1. monoclinic MnO4 (P2/m, No. 10), ferromagnetic: rev-vdW-DF2 formation energy -0.9 eV/atom
2. rhombohedral CuNa4I5 (R-3m, No. 166): PBEsol formation energy -1.1 eV/atom
3. orthorhombic V3Ge (Cmcm, No. 63): PBEsol formation energy -0.3 eV/atom [measured: V3Ge (cubic, Pm-3n): formation enthalpy -141.2 kJ/mol, or -0.3659 eV/atom (298 K)]
4. trigonal Sc2YSe3 (P-3m1, No. 164): r²SCAN formation energy -1.9 eV/atom
5. CdSiH6 (R-3): MS2 formation energy 0.2 eV/atom
6. tetragonal In2AuTi3 (P4/mmm, No. 123): TPSS formation energy -0.3 eV/atom
7. orthorhombic InAg6Mg5 (Immm, No. 71): MS0 (remark: doubtful: it includes the strain energy of another functional's geometry) formation energy -0.3 eV/atom
8. rhombohedral Sn3AsO4F3 (R3, No. 146): vdW-DF-C09 (remark: doubtful: it includes the strain energy of another functional's geometry) formation energy -1.7 eV/atom
9. orthorhombic PdNb5TiTa (Immm, No. 71): BEEF-vdW formation energy 0.0 eV/atom
10. orthorhombic Zn2AgMgTe4 (Ama2, No. 40): PBEsol formation energy -0.3 eV/atom
11. trigonal Sn2Ta2S7Se (P3m1, No. 156): TM (remark: doubtful: it includes the strain energy of another functional's geometry) formation energy -0.8 eV/atom
12. Fe2Co9Cu (P4/mmm): LDA (remark: doubtful: it includes the strain energy of another functional's geometry) formation energy 0.1 eV/atom